First-principles data

formula	case	method	remark	ligand-uptake reaction energy [eV]
NiCl2(10-14) plus one NiCl2 unit	reaction Ni* + Cl* + C2H6(g) → Ni(C2H5)* + HCl(g) at the added Ni atom (originally bonded to 4 Cl), 1.44 nm² surface cell	rev-vdW-DF2//r2SCAN+rVV10	not checked against measurements	0.43
CoCl2(10-14) with one added CoCl2 unit	reaction Co(hfac)* + Cl* + Hhfac(g) → Co(hfac)2* + HCl(g) at the added Co atom (originally bonded to 4 Cl), 1.49 nm² cell	RPBE//r2SCAN+rVV10	not checked against measurements; its electronic state is in doubt	1.01
(110) surface of ZnF2	reaction Zn(N2H4)* + N2H4(g) → Zn(N2H4)2* at a top Zn atom (originally bonded to 5 F), 1.65 nm² surface cell	HSE06-D3(BJ)//r2SCAN+rVV10	not checked against measurements; a state may be metastable	-0.66
amorphous HfOF2	reaction Hf(NMe2)3* + F* + Ga(NMe2)3(g) → Hf(NMe2)4* + GaF(NMe2)2(g) at a top Hf atom (originally bonded to 6 F), 1.39 nm² cell	HSE06-D3(BJ)//r2SCAN+rVV10	not checked against measurements; one site of one small amorphous model	0.81